Relaxed structures from a DFT study of a C vacancy near the interface of nitrided SiO2 on the polar faces of 4H-SiC

They can include metastable forms and reference structures, such as a clean host or a free molecule. Learned potentials proposed many of the starting structures, and made any amorphous part.

A periodic cell (C82H3N13O62Si122, charge +1, net moment 1 μB), relaxed in r2SCAN:
282
Lattice="11.0972 0 0 -0.4268 11.089 0 -0.4669 -0.38 26.8402" pbc="T T T"
C 7.972 0.684 0.549
C 2.003 2.049 0.712
C 3.268 7.28 0.691
C 0.191 7.939 0.688
C 10.104 2.935 0.812
C 6.322 6.501 0.755
N 4.988 1.366 0.923
C 1.193 5.048 0.861
N 8.355 8.758 0.919
N 5.392 9.556 0.871
N 2.434 10.242 0.945
N 10.521 10.959 0.908
N 7.076 3.593 0.975
N 4.165 4.269 0.956
N 9.23 5.811 1.026
Si 9.708 1.125 1.312
Si 6.666 1.883 1.344
Si 3.733 2.573 1.348
Si 5.011 7.844 1.271
Si 1.979 8.543 1.33
Si 10.031 9.274 1.303
Si 7.087 9.992 1.261
Si 1.558 0.315 1.357
Si 0.744 3.323 1.423
Si 8.748 4.13 1.437
Si 5.813 4.76 1.404
Si 2.922 5.506 1.412
Si 8.027 7.051 1.419
Si 4.123 10.747 1.357
Si -0.173 6.242 1.464
C 9.667 1.127 3.224
C 6.697 1.84 3.241
C 3.687 2.575 3.248
C 4.984 7.763 3.195
C 1.983 8.491 3.231
C 10.111 9.226 3.219
C 7.118 10.01 3.198
C 4.132 10.723 3.249
C 1.561 0.369 3.251
C 0.725 3.329 3.294
C 8.801 4.085 3.336
C 5.8 4.8 3.273
C 2.86 5.554 3.284
C -0.132 6.281 3.319
C 7.959 7.021 3.33
Si 6.267 0.124 3.879
Si 3.272 0.855 3.887
Si 0.288 1.598 3.885
Si 8.389 2.343 3.896
Si 5.397 3.057 3.874
Si 2.438 3.82 3.905
Si 10.537 4.562 3.922
Si 7.469 5.283 3.907
Si 4.554 6.058 3.878
Si 1.582 6.783 3.903
Si 9.685 7.527 3.914
Si 6.687 8.28 3.872
Si 3.703 8.998 3.861
Si 0.713 9.731 3.876
Si 8.828 10.479 3.851
C 6.288 0.121 5.783
C 3.293 0.866 5.783
C 0.301 1.61 5.779
C 8.399 2.4 5.791
C 5.427 3.065 5.764
C 2.45 3.832 5.791
C 10.565 4.589 5.8
C 4.589 6.063 5.768
C 1.606 6.793 5.795
C 9.727 7.551 5.797
C 6.721 8.229 5.783
C 3.728 8.997 5.772
C 0.739 9.739 5.775
C 8.839 10.491 5.76
Si 1.588 0.37 6.402
Si 9.696 1.127 6.404
Si 6.71 1.85 6.422
Si 3.719 2.588 6.409
Si 0.746 3.33 6.413
Si 5.816 4.791 6.353
Si 2.879 5.556 6.414
Si -0.097 6.316 6.423
Si 5.006 7.776 6.424
Si 2.022 8.516 6.425
Si 10.135 9.28 6.423
Si 7.146 9.984 6.419
Si 4.148 10.724 6.415
Si 8.892 4.119 6.45
Si 8.071 7.068 6.484
C 1.597 0.371 8.28
C 9.698 1.113 8.277
C 6.716 1.865 8.305
C 3.748 2.606 8.282
C 0.749 3.343 8.288
C 8.838 4.107 8.296
C 5.896 4.832 8.251
C 2.896 5.566 8.287
C -0.114 6.316 8.294
C 8.007 7.053 8.345
C 5.007 7.777 8.309
C 2.021 8.515 8.321
C 10.134 9.27 8.312
C 7.14 9.995 8.306
C 4.152 10.728 8.31
Si -0.101 -0.096 8.945
Si 7.997 0.633 8.943
Si 5.008 1.366 8.944
Si 2.048 2.083 8.894
Si 10.114 2.838 8.876
Si 7.145 3.592 8.937
Si 4.163 4.33 8.928
Si 1.182 5.1 8.899
Si 6.289 6.554 8.944
Si 9.295 5.817 8.962
Si 3.302 7.284 8.961
Si 0.31 8.031 8.963
Si 8.432 8.793 8.961
Si 5.432 9.498 8.954
Si 2.443 10.24 8.961
C 10.101 2.845 10.721
C -0.095 -0.088 10.845
C 8.001 0.64 10.835
C 5.007 1.371 10.834
C 2.06 2.077 10.751
C 7.152 3.605 10.826
C 4.172 4.336 10.839
C 1.183 5.113 10.755
C 9.292 5.809 10.85
C 6.291 6.548 10.835
C 8.431 8.79 10.846
C 5.429 9.489 10.85
C 3.295 7.277 10.863
C 0.295 8.026 10.867
C 2.437 10.236 10.869
Si 0.749 3.343 11.163
Si 9.723 1.151 11.45
Si 6.713 1.879 11.45
Si 8.005 7.056 11.45
Si 1.605 0.403 11.514
Si 3.722 2.607 11.464
Si 8.88 4.071 11.452
Si 5.882 4.828 11.486
Si 2.864 5.548 11.493
Si -0.101 6.284 11.506
Si 5.001 7.757 11.501
Si 2 8.503 11.499
Si 10.136 9.29 11.493
Si 7.132 10.008 11.47
Si 4.154 10.732 11.472
C 0.746 3.336 12.885
C 9.739 1.179 13.344
C 6.698 1.892 13.316
C 8.011 7.066 13.31
C 3.704 2.62 13.371
C 8.914 4.057 13.366
C 5.918 4.839 13.395
C 2.841 5.509 13.428
C 4.983 7.729 13.419
C 1.983 8.493 13.379
C 10.128 9.321 13.397
C 7.124 10.017 13.352
C 4.152 10.719 13.359
C 1.607 0.424 13.499
C -0.112 6.26 13.453
Si 0.373 1.846 13.912
Si 8.419 2.366 13.94
Si 2.228 3.743 13.898
Si -0.359 4.391 13.917
Si 7.675 5.339 13.937
Si 3.698 8.991 13.941
Si 6.269 0.169 13.96
Si 3.349 0.896 14.015
Si 5.436 3.136 14
Si 9.691 7.592 13.971
Si 6.712 8.271 13.985
Si 8.818 10.562 13.96
Si 4.566 5.97 14.063
Si 1.584 6.74 14.095
Si 0.734 9.751 14.086
C 0.753 3.307 15.207
O 7.963 5.462 15.549
H 6.721 8.264 15.465
O 3.651 0.98 15.638
O 8.401 2.2 15.577
O 3.502 8.95 15.563
O 8.566 10.749 15.593
N 6.313 0.42 15.701
O 4.563 5.687 15.701
N 9.514 7.788 15.679
N 5.387 3.113 15.758
N 0.751 9.436 15.83
N 1.649 6.803 15.871
Si 7.935 0.764 16.212
Si 5.069 1.475 16.307
H 0.74 3.282 16.296
Si 2.15 8.445 16.31
Si 8.998 6.33 16.445
Si 5.021 4.504 16.744
O 10.372 5.454 16.7
Si -0.611 8.787 16.712
Si 0.625 6.262 17.188
O 6.135 5.179 17.717
O 0.043 7.692 17.731
O 7.925 0.879 17.789
O 3.921 3.938 17.836
O 8.236 6.78 17.766
O 2.608 8.425 17.835
O 9.766 9.699 17.835
O 4.915 1.528 17.922
Si 6.882 6.357 18.533
O 1.167 5.659 18.614
O 5.961 7.682 18.69
O 0.284 0.657 18.838
Si 4 2.599 18.764
O 2.52 1.993 18.976
Si 10.013 10.476 19.228
Si 7.624 0.39 19.293
O 6.029 10.347 19.332
Si 2.476 8.857 19.373
O 2.078 10.424 19.379
Si 1.726 0.744 19.579
Si 5.541 8.841 19.746
O 9.004 -0.242 19.804
O 7.438 5.814 19.942
Si 0.686 6.378 20.031
O 3.953 8.779 20.011
O 10.145 6.219 20.122
O 1.437 7.837 20.102
O 7.413 1.737 20.155
O 4.628 2.822 20.228
O -0.376 9.805 20.563
Si 8.807 5.526 20.758
O 8.927 3.899 20.882
O 6.24 8.444 21.142
O 1.421 0.86 21.182
Si 7.919 2.714 21.357
O 1.193 5.648 21.394
Si 5.126 2.62 21.749
Si 0.207 10.668 21.831
O 6.546 3.384 21.924
O 5.425 1.072 22.155
O 8.57 6.151 22.223
O 7.579 10.435 22.17
O 8.653 1.841 22.515
Si 6.596 9.207 22.504
O 10.522 0.037 22.777
O 3.982 3.119 22.764
O 1.256 9.894 22.8
Si 8.969 0.328 23.004
Si 1.291 5.778 22.995
O 5.287 9.8 23.241
O 2.345 6.919 23.445
Si 5.264 0.23 23.526
Si 7.719 6.618 23.49
O 7.324 8.171 23.466
O 1.826 4.373 23.559
O 6.386 5.711 23.665
O -0.102 6.121 23.736
O 3.705 0.225 23.877
Si 3.179 3.659 24.044
Si 2.024 10.352 24.157
O 8.625 0.01 24.577
O 4.58 7.315 24.726
O 6.126 0.849 24.777
O 4.194 4.675 24.797
Si 5.29 5.858 24.831
O 8.623 6.535 24.811
Si 2.981 7.523 24.791
O 2.561 9.057 24.941
O 1.488 0.125 25.124
O 2.632 2.533 25.076
Si 10.112 6.048 25.086
O -0.079 2.155 25.22
O 8.242 2.363 25.363
Si 7.587 0.852 25.504
O 9.957 4.468 25.473
Si 1.404 1.647 25.671
Si 9.707 2.91 25.822
O 2.501 6.697 26.119
O -0.305 7.137 26.123
O 6.137 5.853 26.21
H 0.765 4.673 26.611

A periodic cell (C82H3N13O62Si122, charge +1, net moment 1 μB), relaxed in r2SCAN:
282
Lattice="11.0972 0 0 -0.4268 11.089 0 -0.4669 -0.38 26.8402" pbc="T T T"
C 7.993 0.725 0.543
C 2.039 2.08 0.722
C 3.294 7.302 0.691
C 0.217 7.967 0.678
C 10.133 2.967 0.813
C 6.355 6.532 0.754
N 5.015 1.394 0.93
C 1.236 5.073 0.87
N 8.388 8.817 0.864
N 5.414 9.583 0.864
N 2.458 10.267 0.945
N 10.553 10.998 0.895
N 7.108 3.628 0.993
N 4.223 4.305 1.008
N 9.264 5.842 1.008
Si 7.112 10.033 1.236
Si 9.735 1.158 1.305
Si 6.69 1.916 1.35
Si 5.035 7.868 1.265
Si 2.004 8.567 1.326
Si 10.06 9.315 1.277
Si 1.587 0.345 1.358
Si 3.771 2.603 1.369
Si 0.775 3.35 1.43
Si 8.781 4.164 1.438
Si 2.963 5.534 1.436
Si 8.067 7.107 1.366
Si 4.146 10.772 1.357
Si 5.87 4.8 1.456
Si -0.139 6.266 1.457
C 9.688 1.155 3.214
C 6.715 1.87 3.246
C 8.006 7.117 3.242
C 5.003 7.783 3.191
C 2.001 8.507 3.228
C 10.141 9.266 3.196
C 7.137 10.052 3.172
C 4.148 10.743 3.249
C 1.586 0.395 3.251
C 3.725 2.606 3.269
C 0.751 3.351 3.302
C 8.832 4.12 3.338
C 2.902 5.575 3.308
C -0.104 6.3 3.313
C 5.894 4.851 3.358
Si 6.702 8.329 3.828
Si 8.845 10.503 3.835
Si 6.28 0.149 3.872
Si 3.294 0.878 3.893
Si 0.306 1.617 3.885
Si 8.405 2.364 3.889
Si 5.438 3.094 3.908
Si 2.461 3.838 3.918
Si 10.555 4.579 3.928
Si 7.601 5.426 3.908
Si 4.602 6.076 3.917
Si 1.607 6.796 3.907
Si 9.72 7.569 3.876
Si 3.718 9.013 3.858
Si 0.735 9.753 3.867
C 6.693 8.278 5.74
C 8.839 10.476 5.746
C 6.274 0.118 5.776
C 3.288 0.861 5.788
C 0.296 1.606 5.779
C 8.393 2.328 5.781
C 5.421 3.053 5.794
C 2.436 3.831 5.803
C 10.494 4.578 5.808
C 4.639 6.038 5.806
C 1.603 6.778 5.8
C 9.714 7.541 5.765
C 3.717 8.986 5.77
C 0.733 9.732 5.768
Si 8.003 7.085 6.337
Si 1.581 0.363 6.4
Si 9.696 1.097 6.398
Si 6.695 1.825 6.427
Si 3.706 2.581 6.423
Si 0.718 3.329 6.418
Si 2.892 5.546 6.428
Si -0.12 6.301 6.415
Si 5.003 7.774 6.422
Si 2.012 8.505 6.423
Si 10.128 9.265 6.406
Si 7.136 9.996 6.402
Si 4.139 10.713 6.414
Si 8.797 4.016 6.45
Si 5.84 4.729 6.487
C 7.972 6.995 8.244
C 1.58 0.353 8.279
C 9.686 1.091 8.273
C 6.702 1.843 8.311
C 3.725 2.588 8.296
C 0.728 3.328 8.291
C 8.811 4.076 8.296
C 5.843 4.795 8.343
C 2.879 5.55 8.3
C -0.134 6.299 8.285
C 4.995 7.764 8.307
C 2.006 8.5 8.319
C 10.118 9.246 8.295
C 7.125 9.977 8.291
C 4.137 10.713 8.309
Si -0.119 -0.119 8.939
Si 7.984 0.61 8.941
Si 4.99 1.348 8.949
Si 2.027 2.064 8.897
Si 10.096 2.818 8.876
Si 1.161 5.085 8.898
Si 9.27 5.791 8.93
Si 6.266 6.53 8.941
Si 8.41 8.753 8.915
Si 5.417 9.482 8.949
Si 7.122 3.565 8.965
Si 4.127 4.307 8.969
Si 3.287 7.269 8.963
Si 0.293 8.011 8.954
Si 2.427 10.223 8.96
C 10.082 2.823 10.721
C -0.113 -0.111 10.839
C 7.985 0.617 10.833
C 4.988 1.353 10.839
C 2.039 2.056 10.754
C 7.135 3.579 10.845
C 1.161 5.095 10.755
C 9.267 5.789 10.828
C 6.276 6.53 10.833
C 8.41 8.755 10.813
C 5.411 9.471 10.845
C 4.141 4.314 10.868
C 3.278 7.258 10.865
C 0.278 8.005 10.858
C 2.42 10.218 10.868
Si 0.73 3.323 11.164
Si 9.706 1.128 11.446
Si 7.987 7.032 11.442
Si 1.586 0.381 11.513
Si 6.696 1.854 11.456
Si 3.699 2.585 11.477
Si 8.863 4.052 11.45
Si 5.861 4.808 11.49
Si 2.84 5.53 11.503
Si -0.124 6.265 11.496
Si 4.985 7.739 11.499
Si 1.983 8.484 11.495
Si 10.115 9.265 11.477
Si 7.117 9.981 11.457
Si 4.137 10.713 11.473
C 0.73 3.317 12.886
C 9.723 1.158 13.34
C 6.682 1.87 13.319
C 7.996 7.046 13.303
C 7.109 9.994 13.342
C 3.685 2.598 13.382
C 8.899 4.039 13.364
C 5.902 4.82 13.398
C 2.821 5.492 13.436
C -0.132 6.242 13.447
C 4.967 7.71 13.416
C 1.965 8.473 13.375
C 10.108 9.299 13.384
C 4.135 10.699 13.359
C 1.589 0.404 13.499
Si 0.355 1.827 13.911
Si 8.404 2.346 13.936
Si 2.21 3.724 13.904
Si -0.377 4.372 13.916
Si 7.659 5.32 13.935
Si 3.681 8.97 13.937
Si 6.254 0.146 13.959
Si 3.332 0.874 14.02
Si 5.421 3.116 14.003
Si 9.673 7.573 13.967
Si 6.697 8.251 13.979
Si 8.802 10.54 13.952
Si 4.549 5.952 14.065
Si 1.564 6.723 14.094
Si 0.715 9.731 14.079
C 0.732 3.288 15.208
O 7.949 5.447 15.547
H 6.708 8.245 15.459
O 3.64 0.957 15.642
O 8.391 2.18 15.574
O 3.485 8.93 15.559
O 8.553 10.726 15.586
N 6.302 0.398 15.701
O 4.553 5.673 15.703
N 9.499 7.773 15.676
N 5.378 3.095 15.761
N 0.734 9.419 15.824
N 1.631 6.787 15.868
Si 7.925 0.743 16.207
Si 5.059 1.455 16.308
H 0.717 3.261 16.297
Si 2.132 8.429 16.306
Si 8.983 6.317 16.444
Si 5.014 4.49 16.745
O 10.356 5.439 16.703
Si -0.626 8.773 16.71
Si 0.609 6.249 17.187
O 6.125 5.17 17.723
O 0.028 7.679 17.729
O 7.92 0.86 17.784
O 3.914 3.927 17.835
O 8.221 6.771 17.763
O 2.596 8.411 17.83
O 9.76 9.69 17.837
O 4.908 1.513 17.922
Si 6.872 6.349 18.537
O 1.16 5.651 18.611
O 5.951 7.675 18.7
O 0.271 0.653 18.838
Si 3.992 2.587 18.76
O 2.509 1.987 18.964
Si 10.007 10.468 19.23
Si 7.619 0.379 19.289
O 6.02 10.341 19.332
Si 2.466 8.853 19.365
O 2.066 10.419 19.362
Si 1.718 0.738 19.57
O 8.996 -0.256 19.804
Si 5.53 8.837 19.752
O 7.433 5.816 19.948
Si 0.683 6.374 20.028
O 3.941 8.778 20.008
O 7.41 1.731 20.146
O 10.143 6.215 20.12
O 1.427 7.836 20.096
O 4.62 2.807 20.224
O -0.377 9.806 20.568
Si 8.806 5.52 20.755
O 8.926 3.893 20.864
O 1.426 0.859 21.175
O 6.224 8.45 21.154
Si 7.917 2.711 21.344
O 1.199 5.65 21.39
Si 5.126 2.616 21.742
Si 0.212 10.672 21.832
O 6.545 3.385 21.909
O 5.432 1.071 22.155
O 8.579 6.133 22.226
O 7.591 10.433 22.171
O 8.652 1.844 22.505
Si 6.605 9.209 22.511
O 10.529 0.049 22.777
O 3.984 3.121 22.756
O 1.262 9.906 22.807
Si 8.974 0.335 23.001
Si 1.303 5.785 22.99
O 5.311 9.811 23.267
O 2.369 6.916 23.442
Si 5.279 0.241 23.535
Si 7.732 6.613 23.491
O 7.342 8.167 23.459
O 1.826 4.374 23.554
O 6.396 5.711 23.669
O -0.087 6.147 23.727
O 3.72 0.228 23.885
Si 3.184 3.667 24.035
Si 2.035 10.36 24.163
O 8.632 0.031 24.576
O 4.596 7.324 24.731
O 6.141 0.883 24.776
O 4.195 4.687 24.784
Si 5.298 5.862 24.831
O 8.637 6.534 24.813
Si 2.995 7.526 24.791
O 2.567 9.057 24.939
O 1.509 0.136 25.138
O 2.653 2.545 25.078
Si 10.135 6.066 25.082
O -0.054 2.164 25.227
O 8.27 2.392 25.36
Si 7.604 0.887 25.501
O 10.004 4.486 25.469
Si 1.429 1.661 25.68
Si 9.738 2.932 25.822
O 2.52 6.702 26.123
O -0.281 7.16 26.114
O 6.135 5.837 26.214
H 0.82 4.696 26.62

A periodic cell (C82H3N13O62Si122, charge +1, net moment 1 μB), relaxed in r2SCAN:
282
Lattice="11.0972 0 0 -0.4268 11.089 0 -0.4669 -0.38 26.8402" pbc="T T T"
C 7.998 0.687 0.543
C 2.046 2.046 0.713
C 3.297 7.278 0.694
C 0.221 7.935 0.684
C 10.152 2.919 0.781
C 6.353 6.502 0.767
N 5.018 1.365 0.927
C 1.234 5.046 0.864
N 8.383 8.762 0.91
N 5.416 9.555 0.871
N 2.463 10.237 0.944
N 10.557 10.95 0.9
N 7.11 3.595 0.978
N 4.221 4.277 1.003
N 9.264 5.809 1.011
Si 9.744 1.116 1.294
Si 6.692 1.886 1.345
Si 5.036 7.843 1.276
Si 2.005 8.54 1.33
Si 10.06 9.269 1.299
Si 7.112 9.994 1.253
Si 1.591 0.311 1.356
Si 3.775 2.576 1.366
Si 0.784 3.316 1.412
Si 8.799 4.114 1.399
Si 5.87 4.768 1.449
Si 2.961 5.509 1.429
Si 8.06 7.052 1.41
Si 4.149 10.746 1.358
Si -0.141 6.239 1.459
C 9.699 1.109 3.204
C 6.72 1.844 3.242
C 4.999 7.765 3.2
C 1.998 8.489 3.231
C 10.131 9.219 3.219
C 7.135 10.013 3.189
C 1.589 0.366 3.251
C 3.733 2.584 3.269
C 0.77 3.318 3.284
C 8.879 4.041 3.265
C 5.891 4.82 3.348
C 2.899 5.558 3.299
C -0.108 6.277 3.315
C 7.989 7.026 3.315
C 4.149 10.726 3.25
Si 8.844 10.47 3.842
Si 6.28 0.13 3.877
Si 3.296 0.863 3.893
Si 0.312 1.592 3.876
Si 8.423 2.319 3.862
Si 5.445 3.082 3.909
Si 2.47 3.822 3.91
Si 10.581 4.544 3.896
Si 7.634 5.261 3.904
Si 4.595 6.064 3.909
Si 1.6 6.781 3.907
Si 9.697 7.519 3.913
Si 6.698 8.285 3.86
Si 3.711 9.003 3.864
Si 0.726 9.728 3.875
C 6.267 0.15 5.782
C 3.293 0.888 5.789
C 0.3 1.605 5.771
C 8.407 2.338 5.758
C 5.468 3.144 5.801
C 2.45 3.841 5.795
C 10.559 4.571 5.777
C 4.561 6.093 5.795
C 1.572 6.796 5.8
C 9.635 7.495 5.802
C 6.661 8.296 5.768
C 3.693 9.018 5.775
C 0.708 9.728 5.775
C 8.827 10.475 5.752
Si 8.866 4.049 6.335
Si 1.578 0.37 6.399
Si 9.697 1.101 6.391
Si 6.706 1.869 6.423
Si 3.731 2.62 6.421
Si 0.742 3.326 6.405
Si 2.854 5.568 6.424
Si -0.14 6.302 6.417
Si 4.965 7.81 6.43
Si 1.994 8.518 6.427
Si 10.095 9.25 6.419
Si 7.12 10.016 6.413
Si 4.133 10.74 6.418
Si 5.8 4.896 6.486
Si 7.9 7.093 6.476
C 8.786 4.127 8.217
C 1.573 0.374 8.277
C 9.676 1.115 8.264
C 6.696 1.875 8.305
C 3.723 2.617 8.293
C 0.723 3.349 8.28
C 5.83 4.843 8.341
C 2.863 5.574 8.298
C -0.148 6.317 8.287
C 7.956 7.057 8.337
C 4.976 7.792 8.317
C 1.992 8.521 8.323
C 10.103 9.267 8.306
C 7.113 10.007 8.303
C 4.128 10.739 8.312
Si 10.078 2.853 8.842
Si -0.127 -0.094 8.937
Si 7.973 0.642 8.939
Si 4.984 1.377 8.947
Si 2.021 2.087 8.891
Si 7.112 3.603 8.937
Si 1.149 5.107 8.897
Si 9.255 5.821 8.933
Si 4.116 4.336 8.966
Si 6.247 6.569 8.976
Si 3.27 7.293 8.969
Si 0.279 8.032 8.959
Si 8.4 8.797 8.955
Si 5.404 9.511 8.958
Si 2.418 10.246 8.961
C 2.029 2.082 10.748
C 10.064 2.859 10.695
C -0.124 -0.082 10.838
C 7.973 0.647 10.831
C 4.978 1.381 10.837
C 7.125 3.614 10.826
C 1.151 5.121 10.753
C 9.254 5.814 10.83
C 8.4 8.795 10.841
C 4.13 4.342 10.866
C 6.257 6.562 10.857
C 3.265 7.284 10.871
C 0.264 8.031 10.863
C 5.399 9.499 10.853
C 2.409 10.243 10.869
Si 0.715 3.349 11.153
Si 9.693 1.161 11.436
Si 6.685 1.887 11.449
Si 8.849 4.08 11.445
Si 1.575 0.408 11.511
Si 3.688 2.612 11.474
Si 5.849 4.836 11.493
Si 2.828 5.555 11.504
Si -0.136 6.29 11.498
Si 7.975 7.063 11.45
Si 4.968 7.768 11.513
Si 1.97 8.51 11.499
Si 10.106 9.296 11.487
Si 7.104 10.015 11.467
Si 4.125 10.741 11.474
C 0.714 3.341 12.877
C 9.71 1.187 13.333
C 6.67 1.899 13.314
C 7.986 7.072 13.31
C 7.097 10.023 13.349
C 3.673 2.624 13.378
C 8.886 4.064 13.359
C 5.891 4.845 13.402
C 2.81 5.516 13.436
C -0.142 6.267 13.448
C 4.953 7.738 13.428
C 1.954 8.5 13.38
C 10.1 9.327 13.392
C 4.123 10.727 13.36
C 1.577 0.431 13.499
Si 0.342 1.852 13.905
Si 8.392 2.372 13.934
Si 2.195 3.748 13.896
Si -0.389 4.397 13.91
Si 7.65 5.345 13.936
Si 3.669 9 13.943
Si 6.242 0.175 13.958
Si 3.32 0.902 14.02
Si 5.408 3.141 14.003
Si 9.664 7.598 13.97
Si 6.686 8.278 13.986
Si 8.792 10.569 13.952
Si 4.537 5.976 14.071
Si 1.554 6.748 14.096
Si 0.705 9.758 14.085
C 0.719 3.312 15.199
O 7.948 5.464 15.547
H 6.701 8.271 15.466
O 3.627 0.982 15.643
O 8.378 2.204 15.572
O 3.474 8.965 15.565
O 8.547 10.755 15.586
N 6.292 0.423 15.699
O 4.542 5.691 15.709
N 9.494 7.791 15.679
N 5.364 3.115 15.76
N 0.725 9.444 15.829
N 1.627 6.814 15.869
Si 7.915 0.767 16.207
Si 5.048 1.477 16.308
H 0.706 3.286 16.288
Si 2.124 8.456 16.31
Si 8.985 6.33 16.443
Si 5.007 4.507 16.748
O 10.36 5.456 16.698
Si -0.633 8.79 16.713
Si 0.609 6.269 17.188
O 6.13 5.177 17.717
O 0.024 7.697 17.732
O 7.911 0.873 17.785
O 3.914 3.942 17.847
O 8.231 6.774 17.77
O 2.587 8.435 17.834
O 9.747 9.704 17.837
O 4.904 1.528 17.923
Si 6.881 6.348 18.538
O 1.163 5.664 18.608
O 5.963 7.674 18.7
O 0.295 0.651 18.832
Si 4 2.602 18.772
O 2.52 2 18.992
Si 10.014 10.48 19.228
Si 7.624 0.388 19.292
O 6.037 10.337 19.341
Si 2.474 8.859 19.376
O 2.089 10.429 19.396
Si 1.73 0.745 19.586
O 9.013 -0.222 19.807
Si 5.542 8.833 19.754
O 7.443 5.8 19.944
Si 0.692 6.375 20.033
O 3.953 8.771 20.006
O 7.408 1.738 20.15
O 10.152 6.212 20.126
O 1.436 7.837 20.104
O 4.642 2.821 20.23
O -0.374 9.804 20.561
Si 8.815 5.514 20.758
O 8.941 3.886 20.875
O 1.415 0.862 21.187
O 6.232 8.433 21.154
Si 7.932 2.705 21.352
O 1.211 5.643 21.39
Si 5.145 2.616 21.748
Si 0.216 10.661 21.832
O 6.565 3.38 21.927
O 5.445 1.067 22.153
O 8.581 6.132 22.225
O 7.6 10.412 22.163
O 8.668 1.823 22.502
Si 6.61 9.193 22.511
O 10.535 0.018 22.788
O 4.003 3.117 22.763
O 1.274 9.889 22.794
Si 8.98 0.312 22.998
Si 1.314 5.77 22.992
O 5.315 9.8 23.259
O 2.376 6.902 23.445
Si 5.285 0.231 23.529
Si 7.737 6.602 23.496
O 7.339 8.153 23.468
O 1.842 4.361 23.556
O 6.406 5.693 23.678
O -0.078 6.123 23.73
O 3.725 0.219 23.869
Si 3.199 3.655 24.043
Si 2.047 10.342 24.15
O 8.63 -0.001 24.571
O 4.606 7.308 24.735
O 6.143 0.863 24.778
O 4.206 4.672 24.8
Si 5.31 5.848 24.842
O 8.647 6.52 24.813
Si 3.006 7.512 24.792
O 2.585 9.046 24.931
O 1.52 0.113 25.129
O 2.67 2.525 25.078
Si 10.14 6.041 25.083
O -0.032 2.146 25.196
O 8.28 2.359 25.348
Si 7.607 0.856 25.499
O 10.002 4.459 25.463
Si 1.444 1.637 25.669
Si 9.754 2.896 25.799
O 2.524 6.693 26.123
O -0.278 7.133 26.118
O 6.149 5.833 26.224
H 0.814 4.679 26.614
